## Co3B (010) [Pnma], 9.8 Å film
DFT (PBEsol) results
surface energy σ: 3.33 J/m^2

## LuZrAu4 [C2/m], (100) surface, 17.8 Å film
r2SCAN meta-GGA results
remark: doubtful: it includes the strain energy of another functional's geometry
surface energy σ: 1.59 J/m^2

## FeSe [P63/mmc], (10-10) surface, 9.7 Å film
MACE-MPA-0 (machine-learned potential) results
surface energy σ: 0.44 J/m^2

## LaRu2P2 (101) [I4/mmm], 3.8 Å film
DFT (PBE) results
surface energy σ: 1.50 J/m^2

## HfPtSi (010) [Pnma], 7.8 Å film
PET-OMat-S (machine-learned potential) results
surface energy σ: 2.13 J/m^2

## Hg2ZnS2Se (11-20) [P3m1], 8.3 Å film
PET-OMat-S+D3(BJ) (machine-learned potential) results
surface energy σ: 0.32 J/m^2

## L12-ordered Au3Ag (111), 7.0 Å film
PET-OMAD-S (machine-learned potential) results
surface energy σ: 0.99 J/m^2

## rock-salt InN (001), 7.0 Å film
DFT (PBEsol) results
surface energy σ: 0.94 J/m^2